DFT results

- Zr2AlN (R-3m): LDA formation energy from the elements -1.29 eV/atom
- TiFeCoIn (F-43m): vdW-DF2 formation energy from the elements -0.09 eV/atom
- InAl4N2Sb3 (R3m): PBEsol+D3(BJ) (remark: doubtful: it includes the strain energy of another functional's geometry) formation energy from the elements 0.02 eV/atom
- BaSr2La (P4/mmm): PBEsol formation energy from the elements 0.13 eV/atom
- Hg4Cu (I4/mmm): HSE06 formation energy from the elements 0.09 eV/atom
- Sc3GaO (P6_3/mmc): r2SCAN+D3(BJ) formation energy from the elements -1.65 eV/atom
- Mg3Pb3Se5Te (P3m1): PBEsol+SOC (remark: doubtful: it includes the strain energy of another functional's geometry) formation energy from the elements -0.67 eV/atom
- Ca2PtAuP2 (P-6m2): PBEsol+SOC (remark: doubtful: it includes the strain energy of another functional's geometry) formation energy from the elements -1.03 eV/atom
- VNbWC3 (I4mm): r²SCAN formation energy from the elements -0.35 eV/atom
- CsAuZnTe2 (Cmme): r2SCAN+D3(BJ)-ATM formation energy from the elements -0.69 eV/atom
- RbAcSeTe (R3m): PET-OMat-S (machine-learned potential) formation energy from the elements -1.64 eV/atom
- Cs2TaOBrF4 (I4mm): SevenNet-l3i5 (machine-learned potential) formation energy from the elements -2.85 eV/atom
- RbBrF6 (rubidium hexafluorobromate) (R-3m): rMS-RPBEl formation energy from the elements -1.35 eV/atom
- ordered Zr0.75Ti0.25Se2 (Cm): PBEsol formation energy from the elements -1.23 eV/atom
- TaZrMoP3 (R3): r2SCAN+SOC formation energy from the elements -1.01 eV/atom
- Heusler YCu2In (Fm-3m): PET-OMAD-S (machine-learned potential) formation energy from the elements -0.35 eV/atom